First-principles data

crystal	space group	system	theory	result
Zr3Ni2Si3Ge	Cm	-	r2SCAN-L	mean density of states in a window of roughly ±0.2 eV centred on EF 0.383 states/eV per atom
FeCo2Sn	P4/mmm	+1.6% biaxial strain in the (001) plane	optPBE-vdW	mean density of states in a window of roughly ±0.2 eV centred on EF 0.677 states/eV per atom; Fermi velocity averaged over the Fermi surface 2.952 10⁵ m/s; near-EF spin polarization -39.87 %; max. atomic spin moment ms 2.882 Bohr magnetons; strain energy per atom 2.545 meV atom⁻¹; average in-plane stress (tensile positive) 2.205 GPa
VTiAs2	Pmc21	on the lattice of VCrAs2	PBEsol+DMFT	largest local d moment surviving at long times in the paramagnet 0.453 Bohr magnetons; highest instantaneous on-site magnetic moment of the d electrons 1.922 Bohr magnetons; quasiparticle mass enhancement 1.393
Ti3Ru4	I4/mmm	-	DFT (r2SCAN)	computed electronic band gap 0.00 eV